Calculated properties

InGaZnO4 (P2/m), Li on Zn's site next to Sn on Ga's site, with its cations ordered, in its lowest form at each charge
functional: HSE
remark: not checked against measurements
relaxation volume (charge +1, Fermi level at the valence band top): 8.6 Å³
relaxation volume (charge +1, Fermi level at the conduction band bottom): 12.3 Å³

Si dangling bond (backed by two Si and one O) with added H near the interface of HfO2/SiO2 on Si(001), 0.5 Å above the lower Si(001)/SiO₂ interface, in the Si, interface 4
functional: HISS
remark: one site in one model; shallow levels aren't counted; a lower structure may be missing
stable charge across the gap of Si: 0.00 e

Si(100)-(2×1) slab with one NH₂ at the same end of every dimer in a row and one H at the opposite end, Cl atom (bonded to Si; accepting an H bond from N) of intact adsorbed SiHCl3, adsorbate coverage of 0.85 per nm²
functional: r2SCAN ΔSCF on r2SCAN+rVV10 geometries
remark: its lab check passed, but had no case like this
core-level Cl 2p3/2 binding energy (from the vacuum level of the adsorbate-free surface, calibrated to one measured line): 202.85 eV

amorphous HfO₂ with 6.7×10¹⁴ OH/cm², reaction [C4H9O3P]H* + Hf(OtBu)4 → [C4H9O3P]Hf(OtBu)3* + tBuOH (Hf(OtBu)4 = tetrakis(tert-butoxo)hafnium) at a full inhibitor layer of butylphosphonic acid (bound by BuPO3H2 + OH* → PC4H10O3* + H2O; 3.3 per nm²), less one molecule per cell,, at a gas pressure of 10 Pa, in a 1.19 nm² simulation cell
functional: transition-state theory on rev-vdW-DF2//r2SCAN+rVV10
remark: not checked against measurements; crowded by its periodic images; one patch of a glass that a learned potential made; with estimated vibrations
Arrhenius activation energy of the reaction from the adsorbed state (250 °C): 0.86 eV
log10 of the rate constant of the reaction from the adsorbed state in s⁻¹ (250 °C): 2.4

aqueous SiHF₂-GeH₃ + HF₂⁻ reaction (Si–Ge cleavage, SiGe cluster model), 3 added explicit waters, c(etchant) = 1 mol/L, along the associative path
functional: ωB97M-V/C-PCM//B3LYP-D4
remark: this method missed its lab check; ωB97M-V's barriers for Ge and SiGe are far above those from measured etch rates
Gibbs energy barrier at 25 °C (largest rise from the reactants or any minimum reached first): 42.5 kJ/mol
log10 of the Eyring rate per bond in s⁻¹ (25 °C, 1 mol/L of etchant): 5.3

gas-phase dissociation Ge(CH2SiMe3)Cl3⁺ → Ge(CH2SiMe3)Cl2⁺ + Cl
functional: ωB97M-V//ωB97X-D3(BJ)
remark: not checked against measurements
dissociation energy at 0 K: 1.58 eV

Ti adatom defect in free-standing monolayer WS₂ (2H phase)
functional: rev-vdW-DF2
remark: such values missed their lab check
transition level above valence band (+2/+1): -0.18 eV
transition level below conduction band (+2/+1): 2.04 eV
transition level relative to the vacuum level (+2/+1): -6.11 eV

S-on-Mo substitutional defect in suspended monolayer 2H-MoS₂ subjected to 2% equibiaxial tension
functional: r2SCAN+rVV10
remark: not checked against measurements
formation energy when neutral (from α-S and bcc Mo): 6.01 eV
formation energy when neutral (Mo-rich): 7.38 eV
formation energy when neutral (S-rich): 3.27 eV

amorphous Al₃O₃N network, one He atom, lowest-energy site in one cell, centered 2.26 Å from the nearest atom of the pristine glass, shortest contact He–O 2.35 Å
functional: r2SCAN+rVV10
remark: not checked against measurements; a learned potential made the glass
solution energy (from the free gas, negative if bound): 0.33 eV
zero-point correction to the solution energy: 0.06 eV

clean monoclinic ZrO₂(1̄11) surface, N atom (in C6H18HfN3; bonded to 2 C and Hf) of the adsorbed product of the step Hf(NMe2)4 → Hf(NMe2)3* + NMe2*, adsorbate coverage of 0.75 per nm²
functional: r2SCAN+rVV10
remark: the product may have lower forms
bond length N-C: 1.45 Å
bond length N-Hf: 2.03 Å
height above the adsorbate-free surface's top heavy atom: 2.8 Å

fluorine substituting for oxygen in amorphous indium gallium zinc oxide (In:Ga:Zn = 1:3:2), site: O, original bonds: O–Ga 1.87 Å, O–Ga 1.87 Å, O–Ga 1.88 Å
functional: HSE06 (relaxed in HSE06)
remark: a learned potential made the glass; not checked against measurements; one site in one model
reaction energy of filling the O vacancy (negative if favourable) (from ½F2, charge 0 when empty and +1 when filled, Fermi level at the conduction band minimum): -3.95 eV

vacancy-compensated Sr-doped Pca2₁ HfO₂, Sr on 3.12% of cation sites and vacancies on 1.56% of O sites, (111) film, -3% biaxial strain, Hf₃₁SrO₆₃ SQS cell, homogeneous polarization switching via Pbcm with O crossing the cation planes
functional: GGA-PBEsol
remark: not checked against measurements
switching barrier: 131.3 meV per formula unit
energy of the reversed state relative to the start, with the dopants left in place: -2.3 meV per formula unit
spontaneous polarization (half the charge switched along c): 63.4 μC/cm²

elementary step Ti(NH₂)I₂* → Ti(NH)I₂* + H* at the N/Ti-terminated (100) surface of TiN
functional: optB88-vdW//rev-vdW-DF2
remark: this method puts whole depositions too far uphill
reaction energy (each species adsorbed separately): 0.31 eV

alpha-Al₂O₃, V_O-mediated Cl_O diffusion, path: the lowest for long-range travel, charge +3
functional: r²SCAN
remark: the pair may not be bound; not checked against measurements
migration barrier: 2.21 eV

polar orthorhombic Hf₀.₅Zr₀.₅O₂ (Pca2₁) with N on 6.25% of anion sites, charge-compensated by vacancies on 3.12% of O sites, fully relaxed (zero stress), one Hf₁₆Zr₁₆O₅₈N₄ SQS realization, single ferroelectric domain, Voigt axes 1 ∥ long lattice vector and 3 ∥ P counted from fluorite
functional: r2SCAN+rVV10
remark: not checked against measurements
elastic constant C44: 76 GPa
elastic constant C55: 78 GPa
elastic constant C66: 105 GPa

cubic RhSi (P2₁3, No. 198), off-center N_Si
functional: PBEsol + defect scattering theory
remark: not checked against measurements; only the initial slope, as a whole at.% may add far less
residual resistivity in the dilute limit: 323 μΩ cm per at.%

Ir(cod)Cp adsorbed on Ir(111), cod: 1,5-cyclooctadiene
functional: detailed balance with unit sticking on optB88-vdW//rev-vdW-DF2
remark: the same calculation in rev-vdW-DF2 missed its lab check on binding energies
log10 of the desorption rate constant in s⁻¹ (200 °C): 4.2
log10 of the desorption rate constant in s⁻¹ (300 °C): 6.6
log10 of the desorption rate constant in s⁻¹ (400 °C): 8.3

boron-doped wurtzite AlN (8.33% of cation sites) with dopants filling consecutive basal planes in turn, lowest unconstrained ferroelectric switching pathway identified for 48 f.u., Al₄₄B₄N₄₈ supercell, zero external stress
functional: r2SCAN+rVV10
remark: not checked against measurements
switching barrier: 88.1 meV per formula unit

bare Ru(0001) surface relative to amorphous SiO₂ with 4.1 OH nm⁻², initial uptake of bis(cyclopentadienyl)ruthenium after the inhibitor acetylacetone (enol) (100 Pa; a layer with a one-molecule gap in each cell wherever it stays), 10 Pa precursor partial pressure
functional: transition-state theory on optB88-vdW//r2SCAN+rVV10 (no better than guessing on published processes)
remark: r2SCAN+rVV10 missed its lab check on sticking probabilities; first steps on ideal surfaces, not a film's selectivity; one patch of a glass that a learned potential made; the slab has a lower form; this approach missed its lab check on selectivity; uptake on Ru(0001) may be too high
log10 of the uptake rate on Ru(0001) over that on SiO2 (150 °C): 14.4
log10 of the uptake rate on Ru(0001) over that on SiO2 (250 °C): 11.3
log10 of the uptake rate on Ru(0001) over that on SiO2 (350 °C): 8.9

near-interfacial V_O in an amorphous ZrO₂/Al₂O₃ bilayer, both layers amorphous, distance to interface 2 = 1.7 Å, in a-ZrO₂, neighbors 1 × Al, 2 × Zr, E_F − E_VBM(a-ZrO₂) = 0, μ from the O₂ molecule
functional: HISS
remark: one site in one model; not checked against measurements
formation energy (charge 0): 7.13 eV

monoclinic HfO2(010) between W(110) electrodes, W atom (bonded to 1 O at 2.38 Å, 10 W at 2.67 to 3.18 Å and 1 Hf at 3.23 Å; in the electrode's outer plane) in a stack
functional: LAK ΔSCF on r2SCAN geometries
remark: atoms' shifts narrowly missed their lab check; one small model of the interface
core-level W 4f7/2 binding energy (from the Fermi level, calibrated to one measured line): 30.86 eV
core-level W 4f binding-energy shift (relative to the mean line inside the electrode): -0.22 eV

zincblende GaAs (F4̄3m, No. 216), Si atom occupying a Ga lattice site (Si_Ga), charge +1, Td symmetry, local vibrational mode: the only one, 3-fold degenerate
functional: PBEsol at r2SCAN's lattice
harmonic wavenumber (64-site cell, one k-point): 369 cm-1

4H-SiC (P63mc), Nb on C's site, 4H polytype, quasi-cubic (k) C site, charge +2, 1 unpaired electron, Nb relaxed off the site, no free-carrier scattering, 1e20 defects/cm³
functional: r2SCAN + T-matrix and Boltzmann transport
remark: this method missed its lab check on dopants that give free carriers; leaves out scattering by the defect's spin or reorientation
mean phonon-defect scattering rate from the mass change alone (2 THz): 0.72 ns⁻¹
mean phonon-defect scattering rate from the mass change alone (3 THz): 5.0 ns⁻¹
mean phonon-defect scattering rate from the mass change alone (4 THz): 28 ns⁻¹
mean phonon-defect scattering rate from the mass change alone (6 THz): 360 ns⁻¹
mean phonon-defect scattering rate from the mass change alone (8 THz): 96 ns⁻¹
mean phonon-defect scattering rate from the mass change alone (12 THz): 71 ns⁻¹

trifluoroacetylacetone (enol) adsorbed on bare CoSi2(111), ending in a Si-Co-Si trilayer, molecularly adsorbed at 0.91 per nm²
functional: rev-vdW-DF2
remark: not checked against measurements; distant slab atoms move, so it may depend on the cell's size
adsorption energy (negative if bound): -1.29 eV

cubic ScAl₃ (Pm3̄m, No. 221), Ag atom occupying an Al lattice site (Ag_Al), rich limits from the elemental reference phases or the onset of spontaneous vacancy formation, neglecting secondary compound phases
functional: r²SCAN
remark: not checked against measurements
solution energy (Al-rich, Ag from bulk Ag): 0.15 eV
solution energy (Sc-rich, Ag from bulk Ag): -0.51 eV

O3 adsorbed on bare wurtzite ZnO(10-10), coverage 0.75 per nm², intact
functional: r2SCAN+rVV10
remark: the gap nearly closes, so it's sensitive to the cell and method
net Bader charge on the adsorbate: -0.70 e
vacuum level shift on adsorption: 0.47 eV
magnitude of the adsorbate's Hirshfeld spin moment: 0.87 μB

vacancy-compensated Sc-doped Pca2₁ ZrO₂, Sc on 6.25% of cation sites and vacancies on 1.56% of O sites, (001) film with ε_xx = ε_yy = +2% in the film plane, one quasirandom Zr₃₀Sc₂O₆₃ supercell, monodomain, index 1 for the long axis, index 3 for the polarization direction relative to fluorite
functional: LDA
remark: not checked against measurements
elastic constant C44: 77 GPa
elastic constant C55: 73 GPa
elastic constant C66: 101 GPa

a free-standing (101) film of 8 cation layers cut from polar orthorhombic (Pca21) Hf0.5Zr0.5O2, polar axis c, Hf and Zr in alternate planes, at -1.5% biaxial strain, with 1 × (OH⁻ added on the positive face and H⁺ added on the negative face) per 36 Å² cell
functional: r2SCAN+rVV10
remark: not checked against measurements
mean cation Bader charge in cation layer 1 (counted from the polarization's positive face): 2.60 e
mean cation Bader charge in cation layer 2 (counted from the polarization's positive face): 2.65 e
mean cation Bader charge in cation layer 3 (counted from the polarization's positive face): 2.67 e
mean cation Bader charge in cation layer 4 (counted from the polarization's positive face): 2.67 e
mean cation Bader charge in cation layer 5 (counted from the polarization's positive face): 2.67 e
mean cation Bader charge in cation layer 6 (counted from the polarization's positive face): 2.67 e

CO adsorbed on Mo(321)
functional: rev-vdW-DF2
shortest bond from adsorbate C to surface Mo: 2.06 Å
shortest bond from adsorbate O to surface Mo: 2.12 Å
C-O bond length within the adsorbate: 1.29 Å

restructured, hydroxylated h-La₂O₃(0001) surface bearing OH, after OH-to-Cl exchange at 10.0 sites per nm², reaction OH(surface) + 1/2 Cl2(g) → Cl(surface) + 1/2 O2(g) + 1/2 H2(g), 1.20 nm^2 surface supercell
functional: rev-vdW-DF2//r2SCAN+rVV10
remark: not checked against measurements; a rebuilt layer, which a real surface needn't reach
mean reaction energy (from zero up to this coverage): 0.90 eV

wurtzite-type Al₀.₆₇Sc₀.₃₃N with boron substituted on 2.08% of the cation sites, zero stress, one Al₃₁Sc₁₆BN₄₈ SQS supercell, coherent switching path through the planar layered-hexagonal structure
functional: GGA-PBEsol
remark: the same calculation in r2SCAN+rVV10 missed its lab check; real films switch at far lower fields
intrinsic coercive field from the path's steepest slope (forward): 11.7 MV/cm
intrinsic coercive field from the path's steepest slope (backward): 10.5 MV/cm

reaction SeH(NCO)(g) + e⁻ → Se(NCO)⁺(g) + H⁻(g) + e⁻
functional: PBE0-D3(BJ)//ωB97X-D3(BJ)
remark: not checked against measurements
thermochemical threshold energy at 0 K: 11.30 eV